Crystal	Space group	System	Functional	Result	measured
hexagonal TaS	P-6m2	-	DFT (r2SCAN)	density 11.53 g/cm³; cohesive energy 6.26 eV/atom; states at Fermi level 0.583 per eV per atom	TaS (phase not stated): density = 9.2 g/cm³
karrooite (MgTi2O5)	Cmcm	spin-paired calculation	r2SCAN+U	density 3.64 g/cm³	MgTi2O5 (Cmcm): density = 3.66 g/cm³
monoclinic KBiP2S6	P2_1	-	DFT (r2SCAN)	density 3.33 g/cm³; energy above competing phases -17 meV/atom; cohesive energy 3.39 eV/atom	-
CuZn2GaS4	I-42m	-	DFT (r2SCAN)	density 4.27 g/cm³; energy above competing phases 3 meV/atom; cohesive energy 3.53 eV/atom	-
Mg3Ta4ReAu4	P4/mmm	-	DFT (r2SCAN)	density 14.03 g/cm³; energy above competing phases 71 meV/atom; cohesive energy 5.22 eV/atom; states at Fermi level 0.47 per eV per atom	-
Ni4Be3Si2	R-3m	-	DFT (PBEsol)	density 5.84 g/cm³; energy above competing phases 29 meV/atom; states at Fermi level 0.43 per eV per atom	-
α-AgAlO2	-	-	DFT (r2SCAN)	density 6.29 g/cm³; energy above competing phases -59 meV/atom; cohesive energy 5.22 eV/atom	-
SbAsTe3	C2/m	-	r2SCAN+rVV10	density 6.12 g/cm³; energy above competing phases 16 meV/atom; cohesive energy 2.73 eV/atom	-
tetragonal ordered TlIn0.5Al0.5Te2	P4/nbm	-	r2SCAN+rVV10	density 6.88 g/cm³; energy above competing phases 6 meV/atom; cohesive energy 3.15 eV/atom	-
tetragonal YWO3N	P4_1	-	DFT (r2SCAN)	density 7.37 g/cm³; energy above competing phases 51 meV/atom; cohesive energy 6.79 eV/atom	-
tetragonal Tl4BaTe7	P4/mbm	-	r2SCAN+rVV10	density 7.68 g/cm³; cohesive energy 2.97 eV/atom	-
orthorhombic Tl2Sr2O5	Cmc2_1	-	DFT (r2SCAN)	density 7.80 g/cm³; energy above competing phases -8 meV/atom; cohesive energy 4.25 eV/atom	-
orthorhombic CsMgZnBiSe	C222_1	-	DFT (r2SCAN)	density 5.30 g/cm³; energy above competing phases 45 meV/atom; cohesive energy 2.54 eV/atom	-
rhombohedral Sn2Sb	R-3m	-	DFT (r2SCAN)	density 5.77 g/cm³; energy above competing phases 31 meV/atom; cohesive energy 3.00 eV/atom; states at Fermi level 0.09 per eV per atom	-
NiAs-type NiTe	-	-	DFT (r2SCAN)	density 8.36 g/cm³; energy above competing phases 46 meV/atom; cohesive energy 3.61 eV/atom; states at Fermi level 0.62 per eV per atom	density = 8.37 g/cm³ (NiAs type, X-ray density, X-ray powder diffraction), cohesive energy = 660 kJ/mol, or 3.42 eV per atom (heats of formation)
rhombohedral BiCuTe2	R3m	-	DFT (PBEsol)	density 7.49 g/cm³; energy above competing phases 52 meV/atom	-